Simulation summary

Calculations on the gas-phase dissociative ionization e⁻ + Hf(NMe2)3(OEt) → Hf(NMe2)2(OEt) + NMe2⁺ (rearranged) + 2 e⁻ with PBE0-D3(BJ)//ωB97X-D3(BJ) (remark: not checked against measurements) yield a thermochemical threshold E_th(0 K) of 9.79 eV.
With B2GP-PLYP-D3(BJ)//ωB97X-D3(BJ), we obtain for dissociative ionization of gaseous Sb(CMe3)Cl₂ by electron impact, giving neutral SbCl₂, the tert-butyl cation and 2 outgoing electrons (remark: not checked against measurements) a thermochemical threshold E_th(0 K) of 8.98 eV.